Simulation summary

crystal  space group  case  theory  remark  result
NbAl3 (niobium trialuminide)  I4/mmm  Mn(Al) center, lowest-energy inequivalent site, rich limits bounded by the elemental phases or spontaneous vacancy formation, competing compounds not considered  optB86b-vdW on r2SCAN geometries  not checked against measurements  dissolution energy of Mn from bulk Mn (Nb-rich) 0.53 eV; dissolution energy of Mn from bulk Mn (Al-rich) 1.09 eV
an extra Sr atom in porous organosilicate glass (SiCOH) with two methyl groups to three Si  -  charge +1, Fermi level at mid-gap, mean over cells' lowest sites  HSE06 on r2SCAN geometries  not checked against measurements; the glass is a bond-switching model  solution energy referenced to the isolated Sr atom -2.10 eV
Al3O3N with an amorphous structure  -  one Ne atom, most stable site in a single supercell, center 2.2 Å from the nearest unperturbed host atom, shortest guest–host distance d(Ne–O) = 2.36 Å  r2SCAN+rVV10  not checked against measurements; a learned potential made the glass  E_sol (vs. free gas, < 0 if bound) 0.55 eV; zero-point energy correction to the solution energy 0.03 eV
Ir_i in amorphous Zr2Al2O7  -  total cell charge 0, mean over cells of the lowest-energy site  PBEsol on r2SCAN geometries  not checked against measurements; a learned potential made the glass  dissolution energy relative to bulk Ir 4.17 eV; solution energy referenced to the isolated Ir atom -4.20 eV
NbSi2 (niobium disilicide)  P6_222  hydrogen trapped by the silicon vacancy, H adjacent to 1 Si and 1 Nb, including the cost of creating the Si vacancy, relative to gas-phase H2 and pure silicon  r²SCAN  not checked against measurements  dissolution energy neglecting zero-point vibrations 2.33 eV; E_sol (with ZPE) 2.38 eV
Os (osmium)  P6_3/mmc  Y(Os) center  r²SCAN  not checked against measurements  dissolution energy of Y, referenced to bulk Y 2.11 eV
NiSi2  Fm-3m  Sb on Si's site  PBEsol on r2SCAN geometries  not checked against measurements  heat of solution of antimony (references: bulk Sb and bulk Si) 1.94 eV
an extra Mo atom in amorphous Ge2As3Se5  -  charge +3, Fermi level at mid-gap, mean over cells' lowest sites  PBEsol on r2SCAN geometries  not checked against measurements; a learned potential made the glass; the guest binds to a flaw of the glass in some cells; this method may prefer other sites  dissolution energy relative to bulk Mo 1.94 eV; solution energy referenced to the isolated Mo atom -5.18 eV
ZrSi2 (zirconium disilicide)  Cmcm  Rh(Si) center, lowest-energy inequivalent site, rich limits bounded by the elemental phases or spontaneous vacancy formation, competing compounds not considered  optB86b-vdW on r2SCAN geometries  not checked against measurements  dissolution energy of Rh from bulk Rh (Zr-rich) -1.36 eV; dissolution energy of Rh from bulk Rh (Si-rich) -0.35 eV
MoN  Pnma  La on Mo's site  PBEsol on r2SCAN geometries  not checked against measurements; the perfect host can distort, which makes this less sure  heat of solution of lanthanum (references: bulk La and bulk Mo) 1.85 eV
RuTi  Pm-3m  Na(Ti) center, chemical potentials bounded by the elemental phases or spontaneous vacancy formation, competing compounds not considered  PBEsol on r2SCAN geometries  not checked against measurements; may not be converged with the cell's size  dissolution energy of Na from bulk Na (Ru-rich) 2.00 eV; dissolution energy of Na from bulk Na (Ti-rich) 3.51 eV
W2C  P-31m  Mn on W's site, rich limits set by the pure elements or spontaneous vacancies, ignoring other compounds  r²SCAN  not checked against measurements  dissolution energy of Mn from bulk Mn (W-rich) -0.22 eV; dissolution energy of Mn from bulk Mn (C-rich) -0.26 eV
Ta2C (tantalum hemicarbide)  P-3m1  B(i) center, preferred site, B from B2H6 with H2 evolution  PBEsol on rescaled r2SCAN geometries  not checked against measurements  dissolution energy neglecting zero-point vibrations -0.03 eV; E_sol incl. r2SCAN ZPE -0.34 eV
Ni3Si (trinickel silicide)  Pm-3m  bromine trapped by the silicon vacancy, Br uptake from HBr with H2 evolution, at a site bordered by 12 Ni, counting the cost of creating the vacancy by moving one Si to its elemental phase  r²SCAN  not checked against measurements  dissolution energy neglecting zero-point vibrations 5.38 eV; E_sol (with ZPE) 5.37 eV
TaSi2 (tantalum disilicide)  P6_222  Ga(Ta) center  PBEsol on r2SCAN geometries  not checked against measurements  heat of solution of gallium (references: bulk Ga and bulk Ta) 4.08 eV
Ta (tantalum metal)  P4_2/mnm  C(i) center, most favorable C site, 7-fold coordinated by Ta, μ_C = μ(diamond)  PBEsol on rescaled r2SCAN geometries  the same calculation in r2SCAN missed its lab check on heats of solution  dissolution energy neglecting zero-point vibrations -0.73 eV
Nb_i in amorphous Mo2C  -  largest-void insertion with ionic relaxation, mean of the per-site values  r²SCAN  not checked against measurements; a learned potential made the glass  dissolution energy relative to bulk Nb 0.50 eV
Ti5Si3 (pentatitanium trisilicide)  P6_3/mcm  Br(i) center, lowest-energy site, Br coordinated by 6 Ti, relative to gas-phase Br2  r²SCAN  not checked against measurements  dissolution energy neglecting zero-point vibrations -0.23 eV; E_sol (with ZPE) -0.20 eV
amorphous GeSe2  -  one N2 molecule, at one cell's lowest site, centred 3.28 Å from the nearest atom of the undisturbed glass, closest contact N to Se 3.33 Å  PBE0-D3(BJ) on r2SCAN+rVV10 geometries  not checked against measurements; a learned potential made the glass  E_sol (vs. free gas, < 0 if bound) -0.17 eV
Ti2CN  I4_1/amd  Cd(C) center, ordered phase of the alloy  PBEsol on r2SCAN geometries  not checked against measurements  dissolution energy of Cd with bulk Cd and diamond as reference states 7.24 eV
ZrN  Fm-3m  V on Zr's site, rich limits set by the pure elements or spontaneous vacancies, ignoring other compounds  PBEsol on r2SCAN geometries  not checked against measurements  dissolution energy of V from bulk V (Zr-rich) 1.76 eV; dissolution energy of V from bulk V (N-rich) -1.21 eV
HfN (hafnium mononitride)  Fm-3m  I(i) center, minimum-energy configuration, I_N plus kicked-out N, I coordination 6 Hf + 12 N, off-lattice host N, μ_I from HI (reactant) and H2 (product)  PBEsol on rescaled r2SCAN geometries  not checked against measurements; the lowest interstitial has a host atom off its site, which may take a high barrier to reach; the small cell strains the interstitial, raising its energy  dissolution energy neglecting zero-point vibrations 14.01 eV; E_sol incl. r2SCAN ZPE 14.04 eV
V2N (divanadium nitride)  P-31m  Ag(i) center  r²SCAN  not checked against measurements  dissolution energy of Ag, referenced to bulk Ag 6.92 eV
Ag_i in amorphous Al3O3N  -  charge state +2, E_F at midgap, averaged over the lowest-energy site of each cell  DD-PBE0 on r2SCAN geometries  not checked against measurements; a learned potential made the glass; charge or spin leaves the guest in some cells  solution energy referenced to the isolated Ag atom 0.42 eV